[LDA] Yb-doped m-ZrO2 (P21/c), 6.25 cat% Yb, with 1.56% compensating O vacancies, zero pressure, one Zr30Yb2O63 SQS (remark: not checked against measurements): pseudocubic short-axis length = 5.103 Å, intermediate pseudocubic lattice constant = 5.188 Å, longest pseudocubic lattice constant = 5.253 Å
[r²SCAN] Ba-substituted Pbca ZrO2 (antipolar orthorhombic), Ba/(all cations) = 3.12%, compensating O vacancy site fraction = 1.56%, εxx = εyy = +3% referred to the polar phase's (111) plane, this phase's own lowest-energy orientation, one SQS realization, Zr31BaO63 (remark: not checked against measurements): pseudocubic short-axis length = 5.139 Å, intermediate pseudocubic lattice constant = 5.187 Å, longest pseudocubic lattice constant = 5.360 Å
[LDA] Mg-doped m-ZrO2 (P21/c), 3.12 cat% Mg, with 1.56% compensating O vacancies, εxx = εyy = +3% referred to the polar phase's (111) plane, this phase's own lowest-energy orientation, one SQS realization, Zr31MgO63 (remark: not checked against measurements): pseudocubic short-axis length = 4.948 Å, intermediate pseudocubic lattice constant = 5.104 Å, longest pseudocubic lattice constant = 5.310 Å
[LDA] Ge-doped monoclinic Hf0.5Zr0.5O2 (P21/c) with 6.25% of cation sites substituted, εxx = εyy = -2% referred to the polar phase's (001) plane, this phase's own lowest-energy orientation, one SQS realization, Hf15Zr15Ge2O64 (remark: not checked against measurements): pseudocubic short-axis length = 4.877 Å, intermediate pseudocubic lattice constant = 5.110 Å, longest pseudocubic lattice constant = 5.300 Å
[r²SCAN] Gd-doped m-HfO2 (P21/c), 6.25 cat% Gd, with 1.56% compensating O vacancies, εxx = εyy = -1% referred to the polar phase's (111) plane, this phase's own lowest-energy orientation, one SQS realization, Hf30Gd2O63 (remark: not checked against measurements; the monoclinic phase is strongly distorted): pseudocubic short-axis length = 5.082 Å, intermediate pseudocubic lattice constant = 5.178 Å, longest pseudocubic lattice constant = 5.374 Å
[r2SCAN+rVV10] AFE Pbca Hf0.5Zr0.5O2 containing substitutional N (6.25% of anion sites) and compensating O vacancies (3.12% of O sites), zero pressure, one Hf16Zr16O58N4 SQS (remark: not checked against measurements): pseudocubic short-axis length = 5.027 Å, intermediate pseudocubic lattice constant = 5.099 Å, longest pseudocubic lattice constant = 5.208 Å
[LDA] Mg-doped, O-deficient tetragonal Hf0.5Zr0.5O2 (P42/nmc) with Mg on 6.25% of cation sites and compensating vacancies on 3.12% of O sites, zero pressure, one Hf15Zr15Mg2O62 SQS (remark: not checked against measurements): pseudocubic short-axis length = 5.018 Å, intermediate pseudocubic lattice constant = 5.022 Å, longest pseudocubic lattice constant = 5.082 Å
[r²SCAN] tetragonal (P42/nmc) Hf0.5Zr0.5O2 with Sc on 12.5% of the cation sites and Nb on 12.5% of the cation sites, stress-free, one quasi-random Hf12Zr12Sc4Nb4O64 cell (remark: not checked against measurements): pseudocubic short-axis length = 5.062 Å, intermediate pseudocubic lattice constant = 5.070 Å, longest pseudocubic lattice constant = 5.220 Å
[LDA] La-doped, O-deficient tetragonal Hf0.5Zr0.5O2 (P42/nmc) with La on 12.5% of cation sites and compensating vacancies on 3.12% of O sites, εxx = εyy = 0% referred to the polar phase's (001) plane, this phase's own lowest-energy orientation, one SQS realization, Hf14Zr14La4O62 (remark: not checked against measurements; the tetragonal cell is distorted, and is tetragonal only on average): pseudocubic short-axis length = 5.067 Å, intermediate pseudocubic lattice constant = 5.093 Å, longest pseudocubic lattice constant = 5.228 Å
[LDA] Sr-doped, O-deficient tetragonal ZrO2 (P42/nmc) with Sr on 3.12% of cation sites and compensating vacancies on 1.56% of O sites, εxx = εyy = 0% referred to the polar phase's (001) plane, this phase's own lowest-energy orientation, one SQS realization, Zr31SrO63 (remark: not checked against measurements): pseudocubic short-axis length = 5.021 Å, intermediate pseudocubic lattice constant = 5.039 Å, longest pseudocubic lattice constant = 5.222 Å
[PBEsol] Y-doped m-ZrO2 (P21/c), 12.5 cat% Y, with 3.12% compensating O vacancies, εxx = εyy = +2% referred to the polar phase's (111) plane, this phase's own lowest-energy orientation, one SQS realization, Zr28Y4O62 (remark: not checked against measurements): pseudocubic short-axis length = 5.026 Å, intermediate pseudocubic lattice constant = 5.157 Å, longest pseudocubic lattice constant = 5.347 Å
[r2SCAN+rVV10] antipolar orthorhombic (Pbca) HfO2 with Sc on 12.5% of the cation sites and F on 6.25% of the anion sites, stress-free, one quasi-random Hf28Sc4O60F4 cell (remark: not checked against measurements): pseudocubic short-axis length = 4.992 Å, intermediate pseudocubic lattice constant = 5.060 Å, longest pseudocubic lattice constant = 5.214 Å
[r2SCAN+rVV10] m-HfO2 (space group P21/c) with substitutional Y at 3.12% and Sc at 3.12% of cation sites plus charge-compensating vacancies at 1.56% of O sites, zero pressure, one Hf30YScO63 SQS (remark: not checked against measurements): pseudocubic short-axis length = 5.107 Å, intermediate pseudocubic lattice constant = 5.189 Å, longest pseudocubic lattice constant = 5.264 Å
[PBEsol] HfO2, tetragonal, S.G. P42/nmc, 6.25% of cation sites occupied by Ti, εxx = εyy = -2% referred to the polar phase's (111) plane, this phase's own lowest-energy orientation, one SQS realization, Hf30Ti2O64 (remark: not checked against measurements; the tetragonal cell is distorted, and is tetragonal only on average): pseudocubic short-axis length = 5.085 Å, intermediate pseudocubic lattice constant = 5.091 Å, longest pseudocubic lattice constant = 5.249 Å
[r2SCAN+rVV10] polar orthorhombic (Pca21) HfO2 with Mg on 3.12% of the cation sites and compensating vacancies on 1.56% of the O sites, εxx = εyy = -1% referred to the polar phase's (111) plane, this phase's own lowest-energy orientation, one SQS realization, Hf31MgO63 (remark: not checked against measurements): pseudocubic short-axis length = 5.003 Å, intermediate pseudocubic lattice constant = 5.036 Å, longest pseudocubic lattice constant = 5.201 Å
[PBEsol] orthorhombic Pbca (antipolar) HfO2 doped with Si at a 3.12% cation-site fraction and made O-deficient by uncompensated vacancies on 1.56% of O sites, zero pressure, one Hf31SiO63 SQS (remark: not checked against measurements): pseudocubic short-axis length = 4.985 Å, intermediate pseudocubic lattice constant = 5.056 Å, longest pseudocubic lattice constant = 5.222 Å
[PBEsol] monoclinic ZrO2 (P21/c) alloyed with Al and Ta at 6.25% and 6.25% of the metal sites, respectively, εxx = εyy = +2% referred to the polar phase's (001) plane, this phase's own lowest-energy orientation, one SQS realization, Zr28Al2Ta2O64 (remark: not checked against measurements): pseudocubic short-axis length = 5.102 Å, intermediate pseudocubic lattice constant = 5.112 Å, longest pseudocubic lattice constant = 5.362 Å
[r2SCAN+rVV10] tetragonal (P42/nmc) Hf0.5Zr0.5O2 with Gd on 3.12% of the cation sites, Ga on 3.12% of the cation sites and compensating vacancies on 1.56% of the O sites, stress-free, one quasi-random Hf15Zr15GdGaO63 cell (remark: not checked against measurements): pseudocubic short-axis length = 5.078 Å, intermediate pseudocubic lattice constant = 5.078 Å, longest pseudocubic lattice constant = 5.188 Å
[r²SCAN] antipolar Pbca phase of Hf0.5Zr0.5O2, εxx = εyy = -1% referred to the polar phase's (111) plane, this phase's own lowest-energy orientation, one SQS realization, Hf16Zr16O64 (remark: not checked against measurements): pseudocubic short-axis length = 5.015 Å, intermediate pseudocubic lattice constant = 5.063 Å, longest pseudocubic lattice constant = 5.234 Å
[r²SCAN] Y/Nb co-doped orthorhombic Pbcn HfO2 with 12.5% Y and 12.5% Nb on the cation sites, zero pressure, one Hf24Y4Nb4O64 SQS (remark: not checked against measurements): pseudocubic short-axis length = 4.938 Å, intermediate pseudocubic lattice constant = 5.236 Å, longest pseudocubic lattice constant = 5.749 Å
[LDA] Sn-doped monoclinic ZrO2 (P21/c) with 12.5% of cation sites substituted, zero pressure, one Zr28Sn4O64 SQS (remark: not checked against measurements): pseudocubic short-axis length = 5.083 Å, intermediate pseudocubic lattice constant = 5.169 Å, longest pseudocubic lattice constant = 5.252 Å
[r²SCAN] non-polar orthorhombic (Pbcn) HfO2 with Si on 6.25% of the cation sites, with the dopants filling adjacent cation planes in turn, normal to the polar phase's b axis, stress-free, Hf30Si2O64 cell (remark: not checked against measurements): pseudocubic short-axis length = 4.865 Å, intermediate pseudocubic lattice constant = 5.164 Å, longest pseudocubic lattice constant = 5.685 Å
[r2SCAN+rVV10] monoclinic (P21/c) Hf0.25Zr0.75O2 with Ba on 6.25% of the cation sites and compensating vacancies on 3.12% of the O sites, stress-free, one quasi-random Zr23Hf7Ba2O62 cell (remark: not checked against measurements): pseudocubic short-axis length = 5.100 Å, intermediate pseudocubic lattice constant = 5.282 Å, longest pseudocubic lattice constant = 5.288 Å
[HSE06] m-HfO2 (space group P21/c) with substitutional Al at 3.12% and Gd at 3.12% of cation sites plus charge-compensating vacancies at 1.56% of O sites, zero pressure, one Hf30AlGdO63 SQS (remark: not checked against measurements): pseudocubic short-axis length = 5.139 Å, intermediate pseudocubic lattice constant = 5.175 Å, longest pseudocubic lattice constant = 5.290 Å
[r2SCAN+rVV10] Dy-doped, O-deficient tetragonal Hf0.5Zr0.5O2 (P42/nmc) with Dy on 6.25% of cation sites and compensating vacancies on 1.56% of O sites, zero pressure, one Hf15Zr15Dy2O63 SQS (remark: not checked against measurements): pseudocubic short-axis length = 5.082 Å, intermediate pseudocubic lattice constant = 5.091 Å, longest pseudocubic lattice constant = 5.169 Å
[r2SCAN+rVV10] polar o-phase (Pca21) HfO2 containing uncompensated O vacancies at a site concentration of 1.56%, epitaxially constrained to the polar phase's -2% biaxially strained (001) plane, in its own most stable orientation, Hf32O63 cell (remark: not checked against measurements): pseudocubic short-axis length = 4.916 Å, intermediate pseudocubic lattice constant = 5.125 Å, longest pseudocubic lattice constant = 5.245 Å
[HSE06] Sn-doped monoclinic HfO2 (P21/c) with 6.25% of cation sites substituted, zero pressure, one Hf30Sn2O64 SQS (remark: not checked against measurements): pseudocubic short-axis length = 5.127 Å, intermediate pseudocubic lattice constant = 5.162 Å, longest pseudocubic lattice constant = 5.314 Å
[r2SCAN+rVV10] monoclinic (P21/c) Hf0.75Zr0.25O2 with Ba on 3.12% of the cation sites and compensating vacancies on 1.56% of the O sites, stress-free, one quasi-random Hf23Zr8BaO63 cell (remark: not checked against measurements): pseudocubic short-axis length = 5.099 Å, intermediate pseudocubic lattice constant = 5.223 Å, longest pseudocubic lattice constant = 5.272 Å
[LDA] Ba-doped m-Hf0.5Zr0.5O2 (P21/c), 6.25 cat% Ba, with 3.12% compensating O vacancies, εxx = εyy = +2% referred to the polar phase's (001) plane, this phase's own lowest-energy orientation, one SQS realization, Hf15Zr15Ba2O62 (remark: not checked against measurements): pseudocubic short-axis length = 5.092 Å, intermediate pseudocubic lattice constant = 5.107 Å, longest pseudocubic lattice constant = 5.345 Å
[r2SCAN+rVV10] non-polar orthorhombic (Pbcn) HfO2 with Al on 6.25% of the cation sites, Ce on 3.12% of the cation sites and compensating vacancies on 1.56% of the O sites, stress-free, one quasi-random Hf29Al2CeO63 cell (remark: not checked against measurements): pseudocubic short-axis length = 4.951 Å, intermediate pseudocubic lattice constant = 5.152 Å, longest pseudocubic lattice constant = 5.592 Å
[r2SCAN+rVV10] Be-doped, O-deficient tetragonal Hf0.5Zr0.5O2 (P42/nmc) with Be on 6.25% of cation sites and compensating vacancies on 3.12% of O sites, zero pressure, one Hf15Zr15Be2O62 SQS (remark: not checked against measurements): pseudocubic short-axis length = 5.049 Å, intermediate pseudocubic lattice constant = 5.062 Å, longest pseudocubic lattice constant = 5.156 Å
[r2SCAN+rVV10] Al+V co-substituted HfO2 with the tetragonal P42/nmc structure (cation-site fractions: 6.25% Al, 6.25% V), zero pressure, one Hf28Al2V2O64 SQS (remark: not checked against measurements; the tetragonal cell is distorted, and is tetragonal only on average): pseudocubic short-axis length = 5.028 Å, intermediate pseudocubic lattice constant = 5.047 Å, longest pseudocubic lattice constant = 5.183 Å